First-principles data

HSE06 hybrid DFT run on α-quartz silica (P3_221), phosphorus replacing silicon (PSi), charge 0, spin 1/2, about C2 symmetry, nucleus: O with 1 P at 1.59 Å and 1 Si at 1.63 Å, 1.59 Å from the atom with the most spin, mean of 2 alike (remark: this charge is never the stable one) finished: a_iso(¹⁷O) = -20.4 MHz, ¹⁷O anisotropic hfi parameter (A∥ − a)/2 = -4.36 MHz, oxygen-17 quadrupole coupling constant (QCC) = -7.73 MHz, quadrupolar asymmetry parameter ηQ = 0.36, spin density integrated over the atom's Voronoi cell = 0.026 electrons, local s-channel spin population (PAW-sphere projection) = 0.002 electrons
PBEsol on HSE06 geometries run on monoclinic hafnium oxide (P2_1/c), nitrogen-nitrogen pair (N_{i}–N_{i}), charge -1, spin 1/2, about Ci symmetry, nucleus: O with 3 Hf at 2.03 to 2.22 Å and 1 N at 2.18 Å, 2.18 Å from the atom with the most spin, mean of 2 alike finished: a_iso(¹⁷O) = 1.30 MHz, ¹⁷O anisotropic hfi parameter (A∥ − a)/2 = 0.24 MHz, oxygen-17 quadrupole coupling constant (QCC) = 1.49 MHz, spin density integrated over the atom's Voronoi cell = -0.002 electrons